Σ3 (111)[1-10] symmetric tilt grain boundary in bcc W, pulled along its normal at 0 K with the lateral lattice held, 30-site bicrystal 4.5 Å across at its narrowest with boundaries 14 Å apart, 450 eV cutoff, strain counted from the clean bicrystal's length, tension positive
functional: GGA-PBEsol
remark: not fully relaxed
normal stress (at 24% strain): 31.2 GPa